First-principles data

AlB2-type titanium diboride (space group P6/mmm, hexagonal), spin-paired calculation / r²SCAN / theoretical density 4.52 g/cm³ / cohesive energy E_c 6.80 eV atom⁻¹ / total DOS at the Fermi energy 0.124 per eV per atom [measured: TiB2 (P6/mmm): density 4.5 g/cm³ (whisker), cohesive energy 435 kcal/mol (298 K)]
Au₄GeMg₅ (space group P4/mmm, tetragonal) / r²SCAN / theoretical density 9.17 g/cm³ / decomposition energy ΔE_d (compound minus competing phases) 46 meV/atom / cohesive energy E_c 3.11 eV atom⁻¹ / total DOS at the Fermi energy 0.26 per eV per atom
alpha-gallia (space group R3̄c, rhombohedral) / r²SCAN / theoretical density 6.42 g/cm³ / cohesive energy E_c 4.87 eV atom⁻¹ [measured: density 6.44 g/cm³ (α, X-ray density); Ga2O3 (C2/m): cohesive energy 4.94 eV per atom (heats of formation)]
Zr9TiIn2 (space group P4/mmm) / r²SCAN / theoretical density 6.84 g/cm³ / decomposition energy ΔE_d (compound minus competing phases) 31 meV/atom / cohesive energy E_c 5.23 eV atom⁻¹ / total DOS at the Fermi energy 0.89 per eV per atom
BiO₈TbV₂ (space group I4̄m2, tetragonal) / r2SCANh / theoretical density 6.01 g/cm³ / decomposition energy ΔE_d (compound minus competing phases) 4 meV/atom
COTi₂ (space group R3̄m, rhombohedral) / r²SCAN / theoretical density 5.14 g/cm³ / decomposition energy ΔE_d (compound minus competing phases) -9 meV/atom / cohesive energy E_c 6.91 eV atom⁻¹ / total DOS at the Fermi energy 0.41 per eV per atom
Pd₂SrZn₂ (space group I4/mmm, tetragonal) / r2SCAN+rVV10 / theoretical density 7.31 g/cm³ / decomposition energy ΔE_d (compound minus competing phases) 58 meV/atom / cohesive energy E_c 3.38 eV atom⁻¹ / total DOS at the Fermi energy 0.30 per eV per atom
LaMn₂Si₂ (space group I4/mmm, tetragonal) / GGA-PBEsol / theoretical density 6.14 g/cm³ / decomposition energy ΔE_d (compound minus competing phases) 22 meV/atom / total DOS at the Fermi energy 0.65 per eV per atom
BiGa₂S₄ (space group P4/nnc, tetragonal) / r²SCAN / theoretical density 4.53 g/cm³ / decomposition energy ΔE_d (compound minus competing phases) -34 meV/atom / cohesive energy E_c 3.54 eV atom⁻¹
La₂N₃Zr (space group Immm, orthorhombic) / r²SCAN / theoretical density 7.17 g/cm³ / decomposition energy ΔE_d (compound minus competing phases) 68 meV/atom / cohesive energy E_c 6.27 eV atom⁻¹ / total DOS at the Fermi energy 0.26 per eV per atom
HoS₂Tl (space group R3̄m, rhombohedral) / r2SCAN+rVV10 / theoretical density 7.09 g/cm³ / decomposition energy ΔE_d (compound minus competing phases) -37 meV/atom
C₂Gd₄I₅ (space group C2/m, monoclinic) / r2SCAN+rVV10 / theoretical density 6.71 g/cm³ / decomposition energy ΔE_d (compound minus competing phases) 3 meV/atom / cohesive energy E_c 4.89 eV atom⁻¹ / total DOS at the Fermi energy 0.12 per eV per atom
Fe₃Ge₂Rh₃ (space group Pmmm, orthorhombic) / r²SCAN / theoretical density 9.73 g/cm³ / decomposition energy ΔE_d (compound minus competing phases) 105 meV/atom / cohesive energy E_c 5.02 eV atom⁻¹ / total DOS at the Fermi energy 0.43 per eV per atom
Ba₄O₁₀Ti₃ (space group Fmm2, orthorhombic) / r2SCAN+rVV10 / theoretical density 6.04 g/cm³ / decomposition energy ΔE_d (compound minus competing phases) 0 meV/atom / cohesive energy E_c 6.50 eV atom⁻¹
Hf6Co16Ge7 (space group Fm-3m) / r2SCAN+rVV10 / theoretical density 11.13 g/cm³ / decomposition energy ΔE_d (compound minus competing phases) 18 meV/atom / cohesive energy E_c 5.53 eV atom⁻¹ / total DOS at the Fermi energy 0.37 per eV per atom
Heusler Co₂GaV / r²SCAN / theoretical density 8.47 g/cm³ / decomposition energy ΔE_d (compound minus competing phases) -101 meV/atom / cohesive energy E_c 4.56 eV atom⁻¹ / total DOS at the Fermi energy 0.28 per eV per atom